Relaxed structures from a DFT study of these cases:
- a 2-atom Ta cluster on β-Si3N4(10-10) with 4.5 NH2 and 4.5 NH per nm²
- a single Ta adatom on β-Si3N4(10-10) with 4.5 NH2 and 4.5 NH per nm²
- a 3-atom Ta cluster on β-Si3N4(10-10) with 4.5 NH2 and 4.5 NH per nm²
- a 4-atom Ta cluster on β-Si3N4(10-10) with 4.5 NH2 and 4.5 NH per nm²
- a 5-atom Ta cluster on β-Si3N4(10-10) with 4.5 NH2 and 4.5 NH per nm²
- a 6-atom Ta cluster on β-Si3N4(10-10) with 4.5 NH2 and 4.5 NH per nm²

They can include metastable forms and reference structures, such as a clean host or a free molecule. Learned potentials proposed many of the starting structures, and made any amorphous part.

A slab (H30N54Si36Ta3, net moment 1 μB), relaxed in r2SCAN+rVV10 with the first 48 atoms held:
123
Lattice="11.5584 0 0 -1.5723 11.451 0 0 0 27.6" pbc="T T F"
H 10.956 0.417 2
H 8.768 2.326 2
H 6.58 4.234 2
H 4.391 6.142 2
H 2.203 8.051 2
H 0.014 9.96 2
H 4.838 0.961 3.159
H 2.649 2.87 3.159
H 0.461 4.778 3.159
H 9.831 6.686 3.159
H 7.642 8.595 3.159
H 5.454 10.504 3.159
Si 10.872 0.317 3.477
Si 8.683 2.225 3.477
Si 6.495 4.134 3.477
Si 4.306 6.042 3.477
Si 2.118 7.951 3.477
Si -0.071 9.859 3.477
N 5.232 0.477 3.956
N 9.247 0.663 3.975
N 3.044 2.386 3.956
N 7.058 2.571 3.975
N 0.855 4.294 3.956
N 4.87 4.48 3.975
N 10.225 6.203 3.956
N 2.681 6.388 3.975
N 8.037 8.111 3.956
N 0.493 8.297 3.975
N 5.848 10.02 3.956
N 9.863 10.205 3.975
N 0.355 1.511 4.179
N 9.725 3.42 4.179
N 7.536 5.328 4.179
N 5.348 7.237 4.179
N 3.159 9.145 4.179
N 0.971 11.054 4.179
Si 1.998 1.186 4.629
Si -0.19 3.095 4.629
Si 9.18 5.004 4.629
Si 6.991 6.912 4.629
Si 4.803 8.82 4.629
Si 2.614 10.729 4.629
Si 6.138 1.516 4.997
Si 3.95 3.425 4.997
Si 1.761 5.333 4.997
Si -0.427 7.242 4.997
Si 8.943 9.15 4.997
Si 6.754 11.059 4.997
N 7.252 0.594 5.943
N 5.064 2.498 5.921
N 2.872 4.41 5.913
N 0.679 6.316 5.939
N 10.061 8.241 5.958
N 7.879 10.147 5.959
N 2.143 1.313 6.364
N -0.069 3.203 6.359
N 9.277 5.092 6.366
N 7.088 6.985 6.37
N 4.915 8.897 6.367
N 2.742 10.829 6.361
Si 3.258 0.384 7.312
Si 1.068 2.298 7.312
Si 10.422 4.194 7.318
Si 8.226 6.09 7.333
Si 6.045 7.995 7.335
Si 3.864 9.909 7.32
Si 5.235 2.652 7.618
Si 3.011 4.608 7.604
Si 7.4 0.743 7.663
Si 0.822 6.473 7.658
Si 10.201 8.389 7.692
Si 8.02 10.295 7.694
N 4.665 4.245 8.003
N 6.856 2.335 8.097
N 2.483 6.174 8.057
N 0.289 8.047 8.141
N 9.028 0.426 8.154
N 9.666 9.975 8.213
N 4.161 1.49 8.308
N 2.019 3.37 8.305
N -0.191 5.248 8.284
N 9.154 7.17 8.29
N 6.964 9.083 8.291
N 4.759 11.009 8.284
N 0.152 1.274 8.352
N 9.529 3.182 8.409
N 2.983 8.9 8.425
N 0.796 10.798 8.368
N 7.335 5.077 8.459
N 5.159 6.981 8.466
Si 10.09 1.6 8.869
Si 7.893 3.479 8.874
Si 5.676 5.378 8.858
Si 3.492 7.31 8.877
Si 1.329 9.229 8.862
Si -0.814 11.195 8.87
H 4.501 1.05 9.17
H 1.524 3.66 9.199
H -0.161 5.066 9.284
H 9.214 6.95 9.274
H 7.059 8.834 9.265
H 4.845 10.77 9.262
Ta 3.475 3.182 10.13
N 5.27 4.875 10.512
N 3.194 7.013 10.528
N 10.084 1.329 10.563
N 7.683 3.2 10.55
N 1.058 9.12 10.562
N -0.726 11.255 10.63
H 2.748 6.137 10.815
H 6.988 2.547 10.891
H 1.21 8.189 10.931
H 11.481 0.056 10.991
H 9.185 1.345 11.021
H 6.073 4.494 11.009
H -0.436 10.331 10.967
H 10.761 1.904 11.083
H 4.83 5.601 11.066
H 1.614 9.777 11.11
H 8.363 3.461 11.246
H 3.497 7.591 11.295
Ta 2.445 1.257 11.545
Ta 1.736 3.465 11.936

A slab (H30N54Si36Ta3, net moment 1 μB), relaxed in r2SCAN+rVV10 with the first 48 atoms held:
123
Lattice="11.5584 0 0 -1.5723 11.451 0 0 0 27.6" pbc="T T F"
H 10.956 0.417 2
H 8.768 2.326 2
H 6.58 4.234 2
H 4.391 6.142 2
H 2.203 8.051 2
H 0.014 9.96 2
H 4.838 0.961 3.159
H 2.649 2.87 3.159
H 0.461 4.778 3.159
H 9.831 6.686 3.159
H 7.642 8.595 3.159
H 5.454 10.504 3.159
Si 10.872 0.317 3.477
Si 8.683 2.225 3.477
Si 6.495 4.134 3.477
Si 4.306 6.042 3.477
Si 2.118 7.951 3.477
Si -0.071 9.859 3.477
N 5.232 0.477 3.956
N 9.247 0.663 3.975
N 3.044 2.386 3.956
N 7.058 2.571 3.975
N 0.855 4.294 3.956
N 4.87 4.48 3.975
N 10.225 6.203 3.956
N 2.681 6.388 3.975
N 8.037 8.111 3.956
N 0.493 8.297 3.975
N 5.848 10.02 3.956
N 9.863 10.205 3.975
N 0.355 1.511 4.179
N 9.725 3.42 4.179
N 7.536 5.328 4.179
N 5.348 7.237 4.179
N 3.159 9.145 4.179
N 0.971 11.054 4.179
Si 1.998 1.186 4.629
Si -0.19 3.095 4.629
Si 9.18 5.004 4.629
Si 6.991 6.912 4.629
Si 4.803 8.82 4.629
Si 2.614 10.729 4.629
Si 6.138 1.516 4.997
Si 3.95 3.425 4.997
Si 1.761 5.333 4.997
Si -0.427 7.242 4.997
Si 8.943 9.15 4.997
Si 6.754 11.059 4.997
N 7.252 0.595 5.949
N 2.876 4.404 5.944
N 0.697 6.332 5.941
N 10.068 8.24 5.942
N 7.86 10.132 5.941
N 5.068 2.505 5.953
N 2.097 1.269 6.359
N -0.075 3.196 6.358
N 9.322 5.142 6.366
N 7.094 7.014 6.356
N 4.893 8.908 6.357
N 2.708 10.812 6.355
Si 3.221 0.349 7.313
Si 1.045 2.273 7.311
Si 10.42 4.189 7.31
Si 8.224 6.102 7.308
Si 6.025 8.004 7.309
Si 3.824 9.895 7.311
Si 7.37 0.73 7.675
Si 5.199 2.634 7.684
Si 3.028 4.539 7.666
Si 0.87 6.463 7.66
Si 10.184 8.421 7.664
Si 7.986 10.285 7.659
N 9.007 0.398 8.149
N 2.503 6.125 8.095
N 0.255 8.021 8.147
N 9.629 9.994 8.099
N 6.836 2.301 8.178
N 4.657 4.212 8.165
N 4.139 1.429 8.28
N 1.95 3.358 8.283
N -0.204 5.261 8.317
N 9.15 7.182 8.311
N 6.974 9.053 8.277
N 4.759 10.961 8.275
N 0.141 1.263 8.398
N 9.511 3.156 8.354
N 7.32 5.072 8.355
N 5.135 6.992 8.398
N 2.926 8.884 8.401
N 0.754 10.779 8.395
Si 10.054 1.588 8.837
Si 3.486 7.32 8.845
Si -0.871 11.128 8.841
Si 7.88 3.514 8.862
Si 5.691 5.419 8.861
Si 1.297 9.211 8.96
H 0.235 4.756 9.095
H 8.61 7.518 9.117
H 4.134 1.26 9.275
H 2.021 3.135 9.267
H 6.827 9.02 9.277
H 4.649 10.871 9.275
Ta -0.786 6.833 10.085
N 9.917 1.345 10.544
N 7.665 3.472 10.566
N 5.483 5.363 10.577
N 3.287 7.164 10.589
N -0.976 10.939 10.59
N 1.259 9.177 10.668
H 9.101 0.866 10.893
H 3.849 6.353 10.885
H 9.735 11.431 10.898
H 7.789 2.587 11.032
H 5.772 4.464 10.952
H 6.067 6.051 11.049
H -0.199 11.434 11.029
H 8.214 4.18 11.057
H 3.705 7.969 11.057
H 1.87 9.872 11.113
H 10.177 2.105 11.161
Ta 1.169 7.205 11.61
Ta -0.691 8.828 11.604
H -0.016 7.733 13.031

A slab (H30N54Si36Ta3, net moment 1 μB), relaxed in PBEsol with the first 48 atoms held:
123
Lattice="11.5584 0 0 -1.5723 11.451 0 0 0 27.6" pbc="T T F"
H 10.956 0.417 2
H 8.768 2.326 2
H 6.58 4.234 2
H 4.391 6.142 2
H 2.203 8.051 2
H 0.014 9.96 2
H 4.838 0.961 3.159
H 2.649 2.87 3.159
H 0.461 4.778 3.159
H 9.831 6.686 3.159
H 7.642 8.595 3.159
H 5.454 10.504 3.159
Si 10.872 0.317 3.477
Si 8.683 2.225 3.477
Si 6.495 4.134 3.477
Si 4.306 6.042 3.477
Si 2.118 7.951 3.477
Si -0.071 9.859 3.477
N 5.232 0.477 3.956
N 9.247 0.663 3.975
N 3.044 2.386 3.956
N 7.058 2.571 3.975
N 0.855 4.294 3.956
N 4.87 4.48 3.975
N 10.225 6.203 3.956
N 2.681 6.388 3.975
N 8.037 8.111 3.956
N 0.493 8.297 3.975
N 5.848 10.02 3.956
N 9.863 10.205 3.975
N 0.355 1.511 4.179
N 9.725 3.42 4.179
N 7.536 5.328 4.179
N 5.348 7.237 4.179
N 3.159 9.145 4.179
N 0.971 11.054 4.179
Si 1.998 1.186 4.629
Si -0.19 3.095 4.629
Si 9.18 5.004 4.629
Si 6.991 6.912 4.629
Si 4.803 8.82 4.629
Si 2.614 10.729 4.629
Si 6.138 1.516 4.997
Si 3.95 3.425 4.997
Si 1.761 5.333 4.997
Si -0.427 7.242 4.997
Si 8.943 9.15 4.997
Si 6.754 11.059 4.997
N 2.877 4.416 5.945
N 0.699 6.323 5.916
N 10.048 8.227 5.95
N 7.261 0.612 5.953
N 5.068 2.515 5.951
N 7.859 10.139 5.953
N 2.125 1.26 6.373
N -0.049 3.211 6.375
N 9.325 5.132 6.377
N 7.095 6.987 6.37
N 4.916 8.893 6.367
N 2.736 10.812 6.367
Si 3.227 0.317 7.346
Si 1.061 2.262 7.318
Si 10.446 4.219 7.339
Si 8.241 6.101 7.339
Si 6.032 7.979 7.331
Si 3.84 9.882 7.332
Si 0.885 6.494 7.611
Si 7.369 0.739 7.687
Si 5.189 2.627 7.682
Si 3.02 4.544 7.667
Si 10.201 8.398 7.682
Si 7.98 10.283 7.679
N 0.302 8.056 8.043
N 2.497 6.125 8.127
N 9.61 9.968 8.145
N 9.005 0.407 8.185
N 6.826 2.32 8.169
N 4.64 4.206 8.162
N 4.147 1.412 8.341
N 1.967 3.339 8.339
N 9.181 7.158 8.332
N 6.931 9.073 8.32
N 4.753 10.975 8.337
N 0.166 1.23 8.393
N 9.541 3.161 8.382
N 7.344 5.07 8.423
N -0.139 5.266 8.369
N 2.968 8.858 8.407
N 0.763 10.739 8.428
N 5.161 6.965 8.459
Si -0.849 11.088 8.848
Si 10.094 1.582 8.857
Si 7.909 3.484 8.884
H 0.502 4.621 8.873
Si 5.701 5.372 8.883
Si 3.504 7.316 8.896
H 4.626 0.884 9.08
H 2.447 2.804 9.073
H 5.253 10.436 9.053
Si 1.397 9.237 9.204
H 8.916 7.25 9.329
H 7.135 8.758 9.27
Ta -0.106 7.234 10.062
N 10.075 1.37 10.593
N 7.88 3.205 10.596
N 5.604 5.041 10.585
H 3.232 10.132 10.559
N -0.976 10.984 10.633
N 3.334 7.171 10.65
N 2.214 10.113 10.697
H 11.256 0.052 10.871
H 9.121 1.539 10.949
H 2.595 6.465 10.893
H 10.665 2.076 11.049
H 6.951 3.439 10.969
H 4.689 4.844 10.987
H 1.906 11.052 10.97
H 1.357 0.077 11.072
H 8.564 3.785 11.095
H 6.183 5.582 11.228
H 4.194 6.973 11.169
Ta -1.013 8.995 11.528
Ta 1.407 8.39 11.703

A slab (H30N54Si36Ta3, net moment 1 μB), relaxed in rev-vdW-DF2 with the first 48 atoms held:
123
Lattice="11.5584 0 0 -1.5723 11.451 0 0 0 27.6" pbc="T T F"
H 10.956 0.417 2
H 8.768 2.326 2
H 6.58 4.234 2
H 4.391 6.142 2
H 2.203 8.051 2
H 0.014 9.96 2
H 4.838 0.961 3.159
H 2.649 2.87 3.159
H 0.461 4.778 3.159
H 9.831 6.686 3.159
H 7.642 8.595 3.159
H 5.454 10.504 3.159
Si 10.872 0.317 3.477
Si 8.683 2.225 3.477
Si 6.495 4.134 3.477
Si 4.306 6.042 3.477
Si 2.118 7.951 3.477
Si -0.071 9.859 3.477
N 5.232 0.477 3.956
N 9.247 0.663 3.975
N 3.044 2.386 3.956
N 7.058 2.571 3.975
N 0.855 4.294 3.956
N 4.87 4.48 3.975
N 10.225 6.203 3.956
N 2.681 6.388 3.975
N 8.037 8.111 3.956
N 0.493 8.297 3.975
N 5.848 10.02 3.956
N 9.863 10.205 3.975
N 0.355 1.511 4.179
N 9.725 3.42 4.179
N 7.536 5.328 4.179
N 5.348 7.237 4.179
N 3.159 9.145 4.179
N 0.971 11.054 4.179
Si 1.998 1.186 4.629
Si -0.19 3.095 4.629
Si 9.18 5.004 4.629
Si 6.991 6.912 4.629
Si 4.803 8.82 4.629
Si 2.614 10.729 4.629
Si 6.138 1.516 4.997
Si 3.95 3.425 4.997
Si 1.761 5.333 4.997
Si -0.427 7.242 4.997
Si 8.943 9.15 4.997
Si 6.754 11.059 4.997
N 0.699 6.325 5.925
N 7.259 0.609 5.958
N 5.064 2.51 5.955
N 2.874 4.415 5.952
N 10.05 8.228 5.951
N 7.861 10.138 5.959
N 2.119 1.255 6.377
N -0.055 3.205 6.378
N 9.322 5.129 6.381
N 7.091 6.985 6.372
N 4.91 8.891 6.37
N 2.733 10.809 6.37
Si 1.06 2.261 7.327
Si 10.442 4.215 7.347
Si 8.237 6.1 7.345
Si 6.033 7.983 7.337
Si 3.841 9.884 7.34
Si 3.227 0.316 7.354
Si 0.879 6.5 7.625
Si 7.378 0.746 7.693
Si 5.193 2.633 7.688
Si 3.022 4.551 7.677
Si 10.204 8.4 7.684
Si 7.988 10.288 7.689
N 0.295 8.056 8.078
N 9.014 0.415 8.192
N 6.834 2.33 8.172
N 4.646 4.216 8.162
N 2.495 6.133 8.15
N 9.622 9.972 8.159
N 4.141 1.423 8.338
N 1.962 3.348 8.341
N 9.174 7.166 8.332
N 6.944 9.072 8.32
N 4.756 10.984 8.33
N 0.171 1.238 8.419
N 9.545 3.168 8.41
N 7.348 5.079 8.446
N -0.15 5.273 8.373
N 2.979 8.871 8.441
N 5.167 6.973 8.473
N 0.771 10.747 8.453
Si 10.096 1.587 8.883
Si 7.91 3.489 8.906
H 0.459 4.644 8.923
Si 5.702 5.377 8.899
Si 3.512 7.322 8.91
Si -0.842 11.096 8.867
H 2.378 2.857 9.136
H 4.528 0.963 9.165
Si 1.412 9.253 9.24
H 5.141 10.526 9.157
H 8.867 7.282 9.308
H 7.072 8.815 9.3
Ta -0.109 7.247 10.133
N 10.064 1.358 10.619
N 7.859 3.191 10.616
N 5.576 5.035 10.598
H 3.241 10.181 10.648
N 3.36 7.189 10.679
N 2.22 10.158 10.743
N -0.957 10.986 10.66
H 11.272 0.024 10.907
H 9.11 1.485 10.98
H 6.926 3.385 10.991
H 4.662 4.812 10.984
H 2.791 6.374 10.961
H 1.907 11.098 11.015
H 1.36 0.108 11.092
H 10.641 2.055 11.103
H 8.53 3.754 11.149
H 4.253 7.157 11.178
H 6.134 5.57 11.264
Ta -1.016 9.009 11.617
Ta 1.419 8.404 11.762

A slab (H30N54Si36Ta3, net moment 3 μB), relaxed in PBEsol with the first 48 atoms held:
123
Lattice="11.5584 0 0 -1.5723 11.451 0 0 0 27.6" pbc="T T F"
H 10.956 0.417 2
H 8.768 2.326 2
H 6.58 4.234 2
H 4.391 6.142 2
H 2.203 8.051 2
H 0.014 9.96 2
H 4.838 0.961 3.159
H 2.649 2.87 3.159
H 0.461 4.778 3.159
H 9.831 6.686 3.159
H 7.642 8.595 3.159
H 5.454 10.504 3.159
Si 10.872 0.317 3.477
Si 8.683 2.225 3.477
Si 6.495 4.134 3.477
Si 4.306 6.042 3.477
Si 2.118 7.951 3.477
Si -0.071 9.859 3.477
N 5.232 0.477 3.956
N 9.247 0.663 3.975
N 3.044 2.386 3.956
N 7.058 2.571 3.975
N 0.855 4.294 3.956
N 4.87 4.48 3.975
N 10.225 6.203 3.956
N 2.681 6.388 3.975
N 8.037 8.111 3.956
N 0.493 8.297 3.975
N 5.848 10.02 3.956
N 9.863 10.205 3.975
N 0.355 1.511 4.179
N 9.725 3.42 4.179
N 7.536 5.328 4.179
N 5.348 7.237 4.179
N 3.159 9.145 4.179
N 0.971 11.054 4.179
Si 1.998 1.186 4.629
Si -0.19 3.095 4.629
Si 9.18 5.004 4.629
Si 6.991 6.912 4.629
Si 4.803 8.82 4.629
Si 2.614 10.729 4.629
Si 6.138 1.516 4.997
Si 3.95 3.425 4.997
Si 1.761 5.333 4.997
Si -0.427 7.242 4.997
Si 8.943 9.15 4.997
Si 6.754 11.059 4.997
N 7.256 0.603 5.943
N 7.863 10.133 5.948
N 5.067 2.511 5.955
N 2.884 4.431 5.968
N 0.701 6.335 5.969
N 10.057 8.227 5.954
N 2.108 1.279 6.366
N -0.077 3.175 6.368
N 9.305 5.086 6.365
N 7.128 6.996 6.354
N 4.926 8.927 6.355
N 2.721 10.831 6.354
Si 3.236 0.37 7.324
Si 1.052 2.271 7.335
Si 10.429 4.175 7.333
Si 8.246 6.076 7.322
Si 6.049 7.996 7.264
Si 3.859 9.931 7.311
Si 7.381 0.734 7.672
Si 5.2 2.637 7.687
Si 3.016 4.563 7.71
Si 0.83 6.47 7.711
Si 10.194 8.376 7.681
Si 8.001 10.293 7.675
N 9.034 0.42 8.107
N 9.635 9.957 8.124
N 6.843 2.31 8.166
N 4.658 4.215 8.181
N 2.474 6.146 8.249
N 0.256 8.043 8.196
N 4.159 1.427 8.319
N 1.962 3.351 8.316
N -0.229 5.261 8.312
N 9.114 7.189 8.313
N 2.92 8.893 8.322
N 7 9.01 8.344
N 4.803 10.955 8.292
N 0.163 1.251 8.449
N 9.531 3.157 8.436
N 7.351 5.065 8.413
N 5.173 6.968 8.353
N 0.764 10.808 8.42
H 7.716 8.359 8.772
Si 10.073 1.57 8.876
Si 7.882 3.489 8.894
Si 5.709 5.399 8.887
Si 3.551 7.381 8.86
Si 1.32 9.23 8.879
Si -0.876 11.103 8.903
H 4.401 1.06 9.241
H 2.16 3.01 9.256
H -0.088 4.965 9.277
H 9.2 6.944 9.303
H 4.843 10.845 9.364
Ta 5.805 8.91 10.221
N 9.826 1.315 10.623
N 7.758 3.301 10.609
N 5.446 5.344 10.594
N 3.851 7.629 10.582
N 1.356 8.995 10.598
N -1.068 10.783 10.573
H 9.57 10.431 10.938
H 9.407 2.184 11.011
H 7.127 2.579 10.976
H 5.411 4.42 11.024
H 4.151 6.75 11.036
H 3.012 8.026 11.038
H 0.417 8.982 11.008
H 10.712 1.073 11.086
H 6.06 5.981 11.134
H 1.894 9.723 11.082
H 7.788 4.125 11.209
H -0.48 11.193 11.297
Ta 6.629 11.189 11.296
Ta 7.397 9.015 12.03

A slab (H30N54Si36Ta3, net moment 3 μB), relaxed in rev-vdW-DF2 with the first 48 atoms held:
123
Lattice="11.5584 0 0 -1.5723 11.451 0 0 0 27.6" pbc="T T F"
H 10.956 0.417 2
H 8.768 2.326 2
H 6.58 4.234 2
H 4.391 6.142 2
H 2.203 8.051 2
H 0.014 9.96 2
H 4.838 0.961 3.159
H 2.649 2.87 3.159
H 0.461 4.778 3.159
H 9.831 6.686 3.159
H 7.642 8.595 3.159
H 5.454 10.504 3.159
Si 10.872 0.317 3.477
Si 8.683 2.225 3.477
Si 6.495 4.134 3.477
Si 4.306 6.042 3.477
Si 2.118 7.951 3.477
Si -0.071 9.859 3.477
N 5.232 0.477 3.956
N 9.247 0.663 3.975
N 3.044 2.386 3.956
N 7.058 2.571 3.975
N 0.855 4.294 3.956
N 4.87 4.48 3.975
N 10.225 6.203 3.956
N 2.681 6.388 3.975
N 8.037 8.111 3.956
N 0.493 8.297 3.975
N 5.848 10.02 3.956
N 9.863 10.205 3.975
N 0.355 1.511 4.179
N 9.725 3.42 4.179
N 7.536 5.328 4.179
N 5.348 7.237 4.179
N 3.159 9.145 4.179
N 0.971 11.054 4.179
Si 1.998 1.186 4.629
Si -0.19 3.095 4.629
Si 9.18 5.004 4.629
Si 6.991 6.912 4.629
Si 4.803 8.82 4.629
Si 2.614 10.729 4.629
Si 6.138 1.516 4.997
Si 3.95 3.425 4.997
Si 1.761 5.333 4.997
Si -0.427 7.242 4.997
Si 8.943 9.15 4.997
Si 6.754 11.059 4.997
N 7.256 0.603 5.947
N 5.066 2.508 5.958
N 2.882 4.428 5.971
N 0.701 6.333 5.973
N 10.058 8.228 5.958
N 7.864 10.134 5.953
N 2.103 1.278 6.369
N -0.085 3.174 6.371
N 9.296 5.083 6.368
N 7.122 6.998 6.359
N 4.924 8.926 6.361
N 2.715 10.827 6.357
Si 3.235 0.372 7.331
Si 1.049 2.273 7.341
Si 10.425 4.178 7.34
Si 8.245 6.082 7.33
Si 6.052 7.999 7.279
Si 3.855 9.932 7.316
Si 7.39 0.744 7.677
Si 5.205 2.642 7.692
Si 3.019 4.566 7.715
Si 0.832 6.474 7.719
Si 10.196 8.38 7.689
Si 8.006 10.301 7.683
N 9.043 0.434 8.112
N 9.641 9.965 8.138
N 6.851 2.32 8.172
N 4.666 4.225 8.171
N 0.265 8.053 8.195
N 4.167 1.429 8.317
N 1.965 3.353 8.316
N -0.226 5.263 8.316
N 2.48 6.152 8.256
N 9.128 7.184 8.314
N 4.802 10.965 8.292
N 7.353 5.077 8.433
N 5.174 6.978 8.378
N 2.933 8.902 8.357
N 6.987 9.033 8.361
N 0.771 10.815 8.439
N 0.164 1.258 8.464
N 9.533 3.169 8.46
Si 10.076 1.58 8.899
Si 7.883 3.5 8.915
Si 5.708 5.402 8.9
Si 3.551 7.38 8.889
H 7.654 8.412 8.889
Si 1.323 9.234 8.899
Si -0.87 11.112 8.921
H 4.308 1.138 9.285
H 2.033 3.116 9.304
H -0.194 5.054 9.313
H 9.16 6.984 9.319
H 4.764 10.894 9.345
Ta 5.824 8.927 10.303
N 7.749 3.31 10.629
N 5.42 5.298 10.604
N 3.844 7.619 10.621
N 1.326 8.974 10.617
N -1.052 10.804 10.595
N 9.842 1.318 10.656
H 7.11 2.605 11.008
H 5.338 4.36 10.993
H 0.389 8.897 11.016
H 9.616 10.423 10.979
H 10.732 1.074 11.104
H 9.448 2.185 11.06
H 4.126 6.745 11.086
H 3.016 8.02 11.083
H 1.826 9.702 11.14
H 7.815 4.125 11.237
H 6.035 5.883 11.189
H -0.441 11.189 11.312
Ta 6.639 11.175 11.431
Ta 7.45 8.963 12.097

A slab (H30N54Si36Ta4), relaxed in r2SCAN+rVV10 with the first 48 atoms held:
124
Lattice="11.5584 0 0 -1.5723 11.451 0 0 0 27.6" pbc="T T F"
H 10.956 0.417 2
H 8.768 2.326 2
H 6.58 4.234 2
H 4.391 6.142 2
H 2.203 8.051 2
H 0.014 9.96 2
H 4.838 0.961 3.159
H 2.649 2.87 3.159
H 0.461 4.778 3.159
H 9.831 6.686 3.159
H 7.642 8.595 3.159
H 5.454 10.504 3.159
Si 10.872 0.317 3.477
Si 8.683 2.225 3.477
Si 6.495 4.134 3.477
Si 4.306 6.042 3.477
Si 2.118 7.951 3.477
Si -0.071 9.859 3.477
N 5.232 0.477 3.956
N 9.247 0.663 3.975
N 3.044 2.386 3.956
N 7.058 2.571 3.975
N 0.855 4.294 3.956
N 4.87 4.48 3.975
N 10.225 6.203 3.956
N 2.681 6.388 3.975
N 8.037 8.111 3.956
N 0.493 8.297 3.975
N 5.848 10.02 3.956
N 9.863 10.205 3.975
N 0.355 1.511 4.179
N 9.725 3.42 4.179
N 7.536 5.328 4.179
N 5.348 7.237 4.179
N 3.159 9.145 4.179
N 0.971 11.054 4.179
Si 1.998 1.186 4.629
Si -0.19 3.095 4.629
Si 9.18 5.004 4.629
Si 6.991 6.912 4.629
Si 4.803 8.82 4.629
Si 2.614 10.729 4.629
Si 6.138 1.516 4.997
Si 3.95 3.425 4.997
Si 1.761 5.333 4.997
Si -0.427 7.242 4.997
Si 8.943 9.15 4.997
Si 6.754 11.059 4.997
N 7.251 0.597 5.948
N 0.683 6.317 5.942
N 10.072 8.243 5.936
N 7.864 10.136 5.942
N 5.065 2.514 5.956
N 2.88 4.416 5.954
N 7.079 6.988 6.348
N 2.108 1.266 6.362
N -0.064 3.193 6.367
N 9.315 5.102 6.356
N 4.9 8.898 6.354
N 2.724 10.81 6.36
Si 3.226 0.342 7.316
Si 1.041 2.251 7.316
Si 10.409 4.17 7.314
Si 8.207 6.065 7.276
Si 6.024 7.988 7.308
Si 3.84 9.886 7.313
Si 7.366 0.709 7.677
Si 5.184 2.631 7.69
Si 3.005 4.537 7.685
Si 0.817 6.455 7.658
Si 10.177 8.371 7.666
Si 7.975 10.253 7.668
N 2.435 6.109 8.143
N 0.259 8.018 8.128
N 9.621 9.945 8.124
N 9.002 0.375 8.162
N 6.819 2.28 8.165
N 4.631 4.205 8.211
N 9.143 7.127 8.246
N 4.123 1.427 8.3
N 1.928 3.345 8.31
N 7.305 5.019 8.312
N 6.944 9.043 8.28
N 4.745 10.958 8.303
N 0.136 1.226 8.388
N 9.51 3.128 8.359
N -0.248 5.253 8.363
N 5.115 6.96 8.37
N 2.946 8.859 8.39
N 0.755 10.756 8.384
Si 7.873 3.474 8.846
Si 10.052 1.56 8.852
Si 5.712 5.416 8.859
Si 3.488 7.281 8.86
Si 1.314 9.184 8.88
Si -0.874 11.103 8.853
H 0.32 4.667 8.979
H 4.376 1.054 9.205
H 2.207 2.957 9.202
H 8.609 7.448 9.161
H 5.035 10.557 9.186
H 7.052 8.819 9.286
Ta 10.123 6.522 10.251
N 9.953 1.362 10.561
N 7.66 3.37 10.553
N 5.822 5.465 10.612
N 3.401 6.972 10.554
N 1.168 9.033 10.572
N -1.019 10.889 10.597
H 9.252 0.745 10.947
H 7.617 2.441 10.944
H 2.479 6.763 10.924
H 0.031 0.213 11.009
H 6.096 4.547 10.97
H 4.924 5.765 10.997
H 0.52 8.33 10.969
H -0.118 10.74 11.046
H 8.318 3.947 11.089
H 10.112 2.158 11.164
H 3.869 7.627 11.169
Ta 9.387 8.819 11.194
H 1.972 9.168 11.165
Ta 7.802 6.743 11.333
Ta 9.904 6.939 12.828
